First-principles data

formula  space group  method  result
tetragonal Pd$_{2}$MgSc$_{3}$  P4/mmm, #123  DFT (r2SCAN)  calculated energy band gap 0.00 eV
orthorhombic Li$_{5}$PS$_{4}$F$_{2}$  Amm2, #38  DFT (r2SCAN)  ΔH$_{f}$ -1.72 eV atom⁻¹
Ca3Ag4Zn2  C2/m  DFT (r2SCAN)  volume per atom 22.7 Å^3/atom
orthorhombic CuKPO$_{4}$  Pbca, #61  r2SCAN+U  maximum sphere-projected spin moment 0.70 Bohr magnetons; energy of the lowest competing magnetic order relative to the lowest altermagnetic order -1.1 meV per magnetic atom
monoclinic Au$_{2}$NaRb$_{3}$As$_{2}$  Pm, #6  r2SCAN+rVV10  electron DOS effective mass 0.41 m0; effective density of states for electrons at room temperature 6.6e+18 cm^-3; energy distance from the lowest conduction band to the next 0.55 eV; effective mass of a hole (m*$_{h}$) 2.7 m0; hole DOS mass m$_{dh}$ 4.2 m0; N$_{v}$ at room temperature 2.1e+20 cm^-3
tetragonal GaPd$_{2}$CaGe  P4/nmm, #129  DFT (r2SCAN)  spectral width of the hyperbolic regime 0.00 eV; ⟨ε$_{2}$^inter⟩ (800–2500 nm) 34
orthorhombic Co$_{7}$Fe  Fmmm, #69  DFT (r2SCAN)  optical reflectivity R at 450 nm 53 %; optical reflectivity R at 550 nm 64 %; optical reflectivity R at 633 nm 65 %; optical reflectivity R at 650 nm 65 %
monoclinic Pt$_{2}$La$_{5}$O$_{12}$  C2/m, #12  DFT (r2SCAN)  average Bader volume of La 19.0 Å3; average Bader volume of Pt 12.4 Å3; average Bader volume of O 14.5 Å3